[optB88-vdW//rev-vdW-DF2] scission of surface-bound CHCCH into surface-bound CHC and CH on Ir(111) (remark: the same calculation in rev-vdW-DF2 missed its lab check): activation barrier from the adsorbed reactant = 1.27 eV
[optB88-vdW//rev-vdW-DF2] CH3NH2(ads) → CH3NH(ads) + H(ads) on the Mo(111) surface (remark: the same calculation in rev-vdW-DF2 missed its lab check): activation barrier from the adsorbed reactant = 0.80 eV, energy of the transition state relative to the gas-phase reactant = -0.48 eV